Calculated properties

* Hg2Te2Se3S (Cm, monoclinic): LDA (remark: doubtful: it includes the strain energy of another functional's geometry) HgTeSe2–HgTeS2 mixing energy (C2/m endmembers as reference) 4.803 meV/atom
* Hg2Te2SeS3 (Cm, monoclinic): r²SCAN+D3(BJ) (remark: doubtful: the cell and its end members may not have kept one structure) HgTeSe2–HgTeS2 mixing energy (C2/m endmembers as reference) 4.098 meV/atom